r²SCAN ΔSCF on r²SCAN+rVV10 geometries gives a Si atom (in Cl3Si; bonded to 3 Cl, and to As of the surface) of reacted SiCl4 (split into Cl3Si (on As) and Cl (on Ga)) on bare In0.5Ga0.5As(110) (coverage 0.69 per nm²) (remark: its lab check passed, but had no case like this; the alloy is an ordered stand-in; other products may be lower) a Si 2p3/2 binding energy (referenced to the vacuum level of the adsorbate-free surface, calibrated to one measured line) of 107.68 eV.

DD-PBE0 on HSE06 geometries gives substitutional magnesium on the indium site next to the fluorine interstitial (Mg_In–F_i) in bixbyite In2O3 (charge -1, spin 1/2, on the In site with 6 O at a mean 2.18 Å, about C1 symmetry, nucleus: In with 5 O at 2.12 to 2.20 Å and 1 F at 2.13 Å, 3.11 Å from the atom with the most spin) (remark: a lower, rearranged state exists) an indium-115 quadrupole coupling constant eQV_zz/h of 230 MHz and a net spin within the atom's Voronoi cell of -0.002 electrons.

r²SCAN predicts that substitutional iridium on the titanium site (Ir_Ti) in rutile TiO2 (total spin moment of 1 μB in the 0 charge state and 0 μB in the -1 charge state) (remark: depends on the cell's size; the host also self-traps holes; such energies were too low in their lab check) has a photon energy of vertical emission on hole capture at charge -1, if radiative of 0.70 eV and a vertical photoionisation energy for hole release from charge state 0 of 1.75 eV.

r²SCAN on r²SCAN+rVV10 geometries predicts that an M-phase (P21/c) Hf0.5Zr0.5O2 (-111) film with 6 layers of metal ions and vacuum on both sides (Hf and Zr on alternating planes, bare faces, 1 Ba_Hf + 1 V_O in each 44 Å² cell, dopants at the film centre) (remark: not checked against measurements) has a dopant solution energy per Ba atom, rock-salt BaO consumed and monoclinic HfO2 released of 1.964 eV per Ba and an absolute difference in vacuum-level step between the doped and undoped films of 0.26 eV.

optB88-vdW//rev-vdW-DF2 gives HCOOH(ads) → HCOO(ads) + H(ads) on Ru(0001) at a CO precoverage of 5.9 nm⁻² (slab cell with a surface area of 1.02 nm²) (remark: the same calculation in rev-vdW-DF2 missed its lab check on clean surfaces' barriers; any barrier to entering the layer is left out) a transition-state energy referenced to the vapor-phase reactant of -0.58 eV.

HSE06 on r²SCAN geometries predicts that an O atom (bonded to 1 In, 1 Ga and 1 Zn; 2.91 Å from the defect) at an O vacancy holding one H (charge -1; as H on metal; the missing O was bonded to 1 In, 1 Ga and 1 Zn; nearest metals Zn at 1.7 Å, In at 2.0 Å, Ga at 2.6 Å, Ga at 3.4 Å and Ga at 3.6 Å) in amorphous InGaZnO4 quenched at 3 K/ps (remark: such values missed their lab check; a learned potential made the glass; metals trap two of the electrons, and in HSE06 such forms are almost never as stable as charge +1) has a C_Q (e²qQ/h) of ¹⁷O of 5.49 MHz.

r²SCAN predicts that an O atom (bonded to 3 Ga at 1.85 to 1.91 Å) (the higher in coupling of 2 such) in amorphous Ga-Zn oxide (Ga:Zn = 5:1) (defect-free, quenched sample 6) (remark: such values missed their lab check; a learned potential made the glass) has a C_Q (e²qQ/h) of ¹⁷O of 6.38 MHz and an electric-field-gradient (EFG) asymmetry η of 0.30.

r²SCAN + T-matrix and Boltzmann transport predicts that substitutional chlorine on the carbon site (Cl_C) in 3C-SiC (charge state +2, 1 unpaired electron, free-carrier scattering neglected) (remark: this method missed its lab check on dopants that give free carriers; the defect's scattering is probably a little low; leaves out scattering by the defect's spin or reorientation; may not be converged in the phonon mesh) has a defect density required to reduce the lattice thermal conductivity by 10% at room temperature of 3.8e+18 cm^-3 and a defect density required to reduce the lattice thermal conductivity by 50% at room temperature of 8.6e+19 cm^-3.